Computed values

HSE06 on r2SCAN geometries predicts that a Ga atom (bonded to 5 O; 3.53 Å from the defect) at interstitial H (charge -1; as a hydroxyl; nearest metals Ga at 2.3 Å, Zn at 2.5 Å, In at 2.6 Å, In at 2.8 Å and Zn at 2.8 Å) in amorphous In-Ga-Zn oxide (In:Ga:Zn = 3:1:2) (remark: such values missed their lab check; a learned potential made the glass; it may ionize in a larger cell; metals trap two of the electrons, and in HSE06 such forms are almost never as stable as charge +1; the sign means little, as η is near 1) has a ⁷¹Ga quadrupolar coupling constant C_Q of -10.4 MHz. PBEsol ΔSCF on r2SCAN+rVV10 geometries gives a Si atom (bonded to 4 H, and to 2 Cu of the surface) of intact adsorbed SiH4 on clean Cu(100) surface (surface coverage 0.99 nm⁻²) (remark: its lab check passed, but had no case like this; at best metastable, as a reacted form is lower) a Si 2p3/2 core-level binding energy relative to EF (calibrated against one experimental peak) of 100.12 eV. r2SCAN gives an O atom (bonded to 1 In, 2 Ga and 1 Zn; 3.53 Å from the defect) at interstitial H (charge -1; as a hydroxyl; nearest metals Ga at 2.5 Å, In at 2.7 Å, In at 2.8 Å, In at 3.0 Å and Ga at 3.0 Å) in amorphous In-Ga-Zn oxide (In:Ga:Zn = 2:3:1) (remark: not checked against measurements; a learned potential made the glass; it may ionize in a larger cell; metals trap two of the electrons, and in HSE06 such forms are almost never as stable as charge +1; without the cell's charged background, about 0.2 eV higher per unit of positive charge; with the core hole its sign may differ) an initial-state chemical shift of the O 1s binding energy from its mean in the defect-free film of -0.36 eV and a change in the atom's initial-state O 1s binding energy on introducing the defect of 0.26 eV. r2SCAN predicts that α-Ga2O3 (R-3c) with Nb on 1.56% of the Ga sites (6.5×10²⁰ cm⁻³) (periodic array of neutral dopants, at the undoped r2SCAN lattice) (remark: the same calculation in HSE06 missed its lab check; dopant states pin the Fermi level, so the carrier count is an estimate) has a spin-orbit correction to the optical effective mass m*_opt in a rigid-band model of the pristine host at equal electron density of 0.0 %. r2SCAN gives an In atom (bonded to 6 O; 2.51 Å from the defect) at interstitial H (charge -1; as a hydroxyl; nearest metals In at 2.5 Å, In at 2.5 Å, In at 2.6 Å, In at 2.8 Å and In at 3.2 Å) in amorphous In-Ga oxide (In:Ga = 3:1) (remark: such values missed their lab check, which had only other elements; a learned potential made the glass; metals trap two of the electrons, and in HSE06 such forms are almost never as stable as charge +1; includes a lasting rearrangement of the glass) a ¹¹⁵In nuclear quadrupole coupling constant (C_Q) of 158 MHz and an EFG asymmetry parameter η of 0.63. PBEsol on HSE06 geometries gives substitutional sodium on the aluminum site in corundum (alumina) (charge +1, spin 3/2, about C3 symmetry, nucleus: O with 4 Al at 1.84 to 2.04 Å, 2.77 Å from the atom with the most spin, mean of 3 alike) (remark: the ground state is unsure) a ¹⁷O isotropic hyperfine coupling constant of -0.78 MHz, an anisotropic part b of the ¹⁷O hyperfine interaction (A∥ = a_iso + 2b) of -1.58 MHz, a quadrupolar coupling constant χ of oxygen-17 of 1.43 MHz and a net spin within the atom's Voronoi cell of 0.032 electrons. HSE06-D3(BJ)//r2SCAN+rVV10 predicts that the reaction O-BCl2* + H2O → O-BCl(OH)* + HCl (co-reactant's ligand exchange; following O-H* + BCl3 → O-BCl2* + HCl; the grafted B is bonded to two O of the surface) on monoclinic HfO2(-111) hydroxylated to 2.3 terminal OH/nm² and 2.3 bridging OH/nm² (1.31 nm² supercell) (remark: r2SCAN+rVV10 missed its lab check on barriers; the barrier may be largely the molecule's release from another site; the reference surface relaxed to a lower form) has a barrier height ΔE‡ referenced to the adsorbed reactant state of 1.59 eV and an E(TS) − E(separated reactants) of 0.38 eV. HSE06 on r2SCAN+rVV10 geometries predicts that Ca-substituted wurtzite Zn0.67Mg0.33O (8.33% cation-site substitution) (zero stress, one Zn28Mg16Ca4O48 special quasirandom structure (SQS)) (remark: this method missed its lab check) has a calculated VBM–CBM gap (counting any defect levels) of 3.47 eV. transition-state theory with Eckart tunneling on r2SCAN-D4//ωB97X-D3(BJ) predicts that the gas-phase abstraction Cu(Me-amd) + OH → Cu(CH3NC(CH2)NCH3) + H2O (Me-amd: N,N'-dimethylacetamidinate) (remark: not checked against measurements; in ωB97M-V at 300 °C it's limited by collisions, so only an upper bound; overstated, as the saddle lies below the reactants; the pair may be trapped as a complex) has a log₁₀ of the second-order rate constant (cm³ molecule⁻¹ s⁻¹) in the infinite-pressure limit at 100 °C of -9.2, a log₁₀ of the second-order rate constant (cm³ molecule⁻¹ s⁻¹) in the infinite-pressure limit at 200 °C of -9.2, a log₁₀ of the second-order rate constant (cm³ molecule⁻¹ s⁻¹) in the infinite-pressure limit at 300 °C of -9.2 and a log₁₀ of the second-order rate constant (cm³ molecule⁻¹ s⁻¹) in the infinite-pressure limit at 400 °C of -9.1. optB88-vdW//rev-vdW-DF2 predicts that the reaction HCOOH* → HCOO* + H* on Ir(111) precovered with 2.9 CH2CHCH2 per nm² (1.03 nm² cell) (remark: not checked against measurements) has an energy of reaction with all species adsorbed separately of -0.69 eV. r2SCAN+rVV10 predicts that Mo/Re(0001) (single adatom, B step, triangular microfacet) has a distance to the nearest Re atom at the step's foot of 2.45 angstrom, a q_Bader at the step foot of 0.30 e and an absolute Hirshfeld spin moment at the foot of the step of 0.00 μ_B. r2SCAN+rVV10 predicts that the reaction GeH4(g) + H* → GeH3* + H2(g) (exchange with a surface group; the molecule's Ge atom gives one of its own H atoms to the leaving group, and takes the surface's) at a surface N atom on H-covered AlN(000-1) (top layer 75% H-covered, surface cell of 1.00 nm²) (remark: not checked against measurements) has a ΔE_ads of the pre-reaction complex (negative when bound) of -0.31 eV, a ΔE from infinitely separated reactants to infinitely separated products of 0.01 eV, an E(adsorbed products before desorption) − E(separated reactants) of -0.09 eV and a ΔE_des (gaseous product) of 0.10 eV.